DFT results

compound & case & method & remark & log10 of the net rate per site in s⁻¹ at 150 °C, ignoring competing reactions & log10 of the net rate per site in s⁻¹ at 250 °C, ignoring competing reactions & log10 of the net rate per site in s⁻¹ at 350 °C, ignoring competing reactions \\
\hline
a-SiO2 with a surface OH coverage of 4.1 per nm² & reaction Ru(tmm)(CO)3 → Ru(tmm)(CO)2* + CO (Ru(tmm)(CO)3 = tricarbonyl(trimethylenemethane)ruthenium) at a full inhibitor layer of methanesulfonic acid (bound by MeSO3H + OH* → CH3SO3* + H2O; 3.4 per nm²), less one molecule per cell,, 1.45 nm² supercell, gas pressure 10 Pa & transition-state theory on HSE06-D3(BJ)//r2SCAN+rVV10 & not checked against measurements; a product has no bond to the surface, and might desorb; one patch of a glass that a learned potential made; the slab has a lower form; with estimated vibrations & -14.8 & -12.2 & -10.5 \\